DFT results

Q: What does r2SCAN+rVV10 give for Cs4Rb2BiSb in No. 187?
A: The mean electron effective mass is 0.19 m_e.

Q: What does r2SCAN meta-GGA give for Ba3WN4 in Pbca?
A: The mean electron effective mass is 1.00 m_e.

Task: estimate the r2SCAN+rVV10 result for C6H5NO2S3 in No. 14.
Answer: mean electron effective mass 13.00 m_e

Q: What does r2SCAN meta-GGA give for Ag2MoO4 in Fd-3m?
A: The mean electron effective mass is 0.96 m_e.

Task: estimate the r2SCAN+rVV10 result for C11H10Br2O2 in P-1.
Answer: mean electron effective mass 6.60 m_e

Q: What does r2SCAN meta-GGA give for CdGeO3 perovskite?
A: The mean electron effective mass is 0.23 m_e.

Q: What does r2SCAN meta-GGA give for LaTaN3 in P21/c?
A: The mean electron effective mass is 0.90 m_e.

Task: estimate the r2SCAN meta-GGA result for CsSrIrH6 in No. 149.
Answer: mean electron effective mass 0.67 m_e

Task: estimate the r2SCAN meta-GGA result for PaPuVO6 in P-31c.
Answer: mean electron effective mass 4.30 m_e

Task: estimate the r2SCAN+rVV10 result for As2SO6 in No. 18.
Answer: mean electron effective mass 1.80 m_e

Task: estimate the r2SCAN+U result for RaVSi2O7 in I4/mmm.
Answer: mean electron effective mass 22.00 m_e

Task: estimate the r2SCAN+rVV10 result for Na2CaCeSe4 in No. 10.
Answer: mean electron effective mass 35.00 m_e

Q: What does r2SCAN+rVV10 give for C2H5AgN2O5 in No. 14?
A: The mean electron effective mass is 2.30 m_e.

Q: What does r2SCAN meta-GGA give for CeBiSe2F2 in R-3m?
A: The mean electron effective mass is 0.70 m_e.

Task: estimate the r2SCAN+rVV10 result for Lu(NO3)(OH)2 in P21.
Answer: mean electron effective mass 10.00 m_e

In experiments on CdS (phase not stated), the electron mass is 0.2 m_e (isotropic).
Q: What does r2SCAN+rVV10 give for CdS in No. 160?
A: The mean electron effective mass is 0.16 m_e.

Q: What does r2SCAN+rVV10 give for Tl2UO2F4 in C2/m?
A: The mean electron effective mass is 42.00 m_e.

Q: What does r2SCAN+rVV10 give for C32H30Si2 in No. 2?
A: The mean electron effective mass is 1.90 m_e.

Q: What does r2SCAN+U+rVV10 give for Cs2NaMoCl6 double perovskite?
A: The mean electron effective mass is 1.10 m_e.

Task: estimate the r2SCAN+rVV10 result for Rb2SmInI6 in No. 146.
Answer: mean electron effective mass 0.87 m_e

Task: estimate the r2SCAN+rVV10 result for Sr2BiInTe5 in Cmc21.
Answer: mean electron effective mass 0.22 m_e

Task: estimate the r2SCAN+U result for Mn3Fe2V(PO4)6 in No. 1.
Answer: mean electron effective mass 1.40 m_e

Task: estimate the r2SCAN meta-GGA result for K6PaO6 in R-3.
Answer: mean electron effective mass 21.00 m_e

Q: What does r2SCAN+rVV10 give for C6H6NNaO3S in P21/c?
A: The mean electron effective mass is 3.80 m_e.